Q: What does HSE06 give for PdCuNa2K2S4 (space group Cm) (remark: doubtful: it includes the strain energy of another functional's geometry)?
A: The energy of mixing ΔE_mix (reference states: KNaPdS2 and KNaCuS2, both in space group Cmc21) is 1.314 meV atom⁻¹.